Calculated properties

When Sn guest atoms at the symmetric (10-12)[1-210] tilt boundary of hcp Ru (substitutional solute on the Ru site, 1.46 atoms nm⁻²) is calculated with r2SCAN, the nearest-neighbor Sn-Ru distance (shortest) is 2.65 angstrom, the Sn solute Bader net charge is 0.61 e and the change in grain boundary normal expansion with respect to the clean boundary is 0.07 angstrom.

We ran ωB97X-D3(BJ) on gaseous HfCl(OMe)⁻ (doublet, anion of: chloro(methoxo)hafnium) and found that its distance between Hf and Cl is 2.453 angstrom, its distance between Hf and O is 1.949 angstrom and its bond angle ∠(Cl–Hf–O) is 180 °.

When SF6 on amorphous Al2O3 with 7.2 OH/nm² (molecularly adsorbed at 0.90 per nm²) is calculated with r2SCAN+rVV10 (remark: one small patch, and a learned potential made the glass; the surface is metastable, as it has a lower form; a bond of the surface opens), the distortion energy of the surface on adsorption is -0.01 eV, the molecular deformation energy on adsorption is 0.01 eV, the interaction energy between the deformed adsorbate and the deformed surface is -0.42 eV and the E_ads,nl (nonlocal dispersion part of the adsorption energy) is -0.27 eV.

When the reaction cyclo[C(CH2CH3)CH2CH2CH2CH2]* → cyclo[C(CH2CH3)CH2CH2CH2CH]* + H* on Ni/Si-terminated NiSi(111) is calculated with optB88-vdW//rev-vdW-DF2 (remark: the same calculation in rev-vdW-DF2 missed its lab check), the E_TS − E_IS, with the adsorbed reactant as initial state is 1.38 eV.

We ran one-shot HSE06 on r2SCAN+rVV10 orbitals and geometries on a substrate-free TiO2 film (tetragonal rutile, P42/mnm) with (100) orientation and 6 layers of cations (relaxed in-plane lattice parameters, as-cut surface areas, clean surfaces) (remark: not checked against measurements; these methods wrongly put other TiO2 phases below rutile) and found that its energy above the bulk P42/mnm rutile phase is 200.6 meV per cation.

When polar o-HfO2 with 6.25% of the cations replaced by Mg and 3.12% of the O sites left vacant as compensation (at zero stress, single quasirandom Hf30Mg2O62 supercell without domain walls, tensor axes: 1 long axis, 3 along P (P = 0 in fluorite)) is calculated with r2SCAN+rVV10 (remark: not checked against measurements), the piezoelectric charge constant d33 is -1.1 pm/V, the piezoelectric charge constant d31 is -1.2 pm/V, the piezoelectric charge constant d32 is -1.9 pm/V, the piezoelectric charge constant d15 is -0.3 pm/V, the piezoelectric charge constant d24 is 7.7 pm/V and the effective piezoelectric coefficient d33,f of a clamped film along c is -2.10 pm/V.

We ran r2SCAN+rVV10 on a Pca2_1 Hf0.5Zr0.5O2 (001) slab in vacuum (6 cation layers) (polar c axis, alternating Hf and Zr planes, 2 HCl adsorbed on each surface per 26 Å² cell, surfaces labeled by the as-cut polarization) (remark: not checked against measurements; the film left that phase as it relaxed, and what it became depends on the search) and found that its cation layer 1 effective coordination number (layers numbered from the +P face) is 6.7, its cation layer 2 effective coordination number (layers numbered from the +P face) is 6.9, its cation layer 3 effective coordination number (layers numbered from the +P face) is 6.8, its cation layer 4 effective coordination number (layers numbered from the +P face) is 6.8, its cation layer 5 effective coordination number (layers numbered from the +P face) is 6.9 and its cation layer 6 effective coordination number (layers numbered from the +P face) is 6.7.

We ran HISS on Al_Ga with added H near the a-Al2O3/a-InGa3Zn2O8 interface (a-InGa3Zn2O8 side of interface 1, d = 2.1 Å) (remark: one site in one model; not checked against measurements) and found that its binding energy with respect to atomic H (positive = exothermic binding) at E_F = E_V of amorphous InGa3Zn2O8 is 6.18 eV, its E_b(H) at E_F = midgap of a-InGa3Zn2O8 (vs. free H atom, E_b > 0 means bound) is 4.28 eV and its energy required to remove the H atom to a free atom, with the Fermi level at the CBM of amorphous InGa3Zn2O8 is 2.37 eV.